Computed values

Q: What does rev-vdW-DF2 give for SiCl$_4$* → SiCl$_3$* + Cl* on the Si-terminated Mo$_3$Si(110) surface with 3.0 CO/nm² preadsorbed (surface cell area 1.35 nm²) (remark: this method missed its lab check on clean surfaces' barriers; any barrier to entering the layer is left out; DFT didn't follow the whole path)?
A: The E$_{TS}$ relative to the gas-phase reactant is -0.14 eV.

Q: What does rev-vdW-DF2 give for CH$_3$CH(CH$_3$)OH* dissociation into CH$_3$CH(CH$_2$)OH* + H* on the Mo(110) surface at an acac coverage of 2.3 nm⁻² (1.75 nm² cell, acac: acetylacetonate) (remark: this method missed its lab check on clean surfaces' barriers; the layer has a lower arrangement that the search missed; any barrier to entering the layer is left out)?
A: The E$_{TS}$ relative to the gas-phase reactant is 0.23 eV.

Q: What does optB88-vdW//rev-vdW-DF2 give for the reaction AlH3(N(CH3)3)* → AlH3* + N(CH3)3* on Al-terminated RuAl(100) precovered with 13.0 F per nm² (surface cell area 1.07 nm²) (remark: the same calculation in rev-vdW-DF2 missed its lab check on clean surfaces' barriers; the surface itself rearranges; the layer rearranges into a higher form than its reference, and a lower one may exist; only an estimate, as no saddle converged)?
A: The E$_{TS}$ relative to the gas-phase reactant is -0.65 eV and the difference in gas-referenced transition-state energy between the covered and clean surfaces (covered − clean) is 0.68 eV.

Task: estimate the optB88-vdW//rev-vdW-DF2 result for CH$_3$CH$_2$I* → CH$_3$CHI* + H* on Ru(0001) already carrying 2.0 × 10¹⁴ CH$_2$CHCHCH$_2$/cm² (surface cell area 1.02 nm²) (remark: the same calculation in rev-vdW-DF2 missed its lab check on clean surfaces' barriers; any barrier to entering the layer is left out; only an estimate, as no saddle converged; further bonds break past the saddle; the top lies below the separated reactants or products).
Answer: E$_{TS}$ relative to the gas-phase reactant -0.64 eV

Q: What does rev-vdW-DF2 give for the reaction Ni(CH2CHCH2)(Cp)* → Ni(CH2CHCH)(Cp)* + H* on Ni/Si-terminated NiSi(111) precovered with 7.8 Ni per nm² (surface cell area 1.16 nm²) (remark: this method missed its lab check on clean surfaces' barriers; the barrier may be far too high, as the path may not begin at the reactant's lowest pose)?
A: The E$_{TS}$ relative to the gas-phase reactant is -2.73 eV.

Task: estimate the rev-vdW-DF2 result for the reaction N2H4* → NH2NH* + H* on Rh(111) precovered with 9.9 CO per nm² (1.01 nm² cell) (remark: this method missed its lab check on clean surfaces' barriers; any barrier to entering the layer is left out).
Answer: E$_{TS}$ relative to the gas-phase reactant -0.65 eV

Q: What does optB88-vdW//rev-vdW-DF2 give for the reaction CH3OH* → CH3O* + H* on Ir(211) precovered with 9.1 CO per nm² (1.09 nm² cell) (remark: the same calculation in rev-vdW-DF2 missed its lab check on clean surfaces' barriers; any barrier to entering the layer is left out)?
A: The E$_{TS}$ relative to the gas-phase reactant is 0.16 eV.

Q: What does RPBE//rev-vdW-DF2 give for the reaction Rh(CH2CHCH2)(CO)2* → Rh(CH2CHCH2)(CO)* + CO* on Si-terminated MnP-type RhSi(011) (axes b < a < c) precovered with 7.6 Cl per nm² (surface cell area 1.58 nm²) (remark: the layer rearranges into a higher form than its reference, and a lower one may exist; the top lies below the separated reactants or products)?
A: The E$_{TS}$ relative to the gas-phase reactant is 1.96 eV.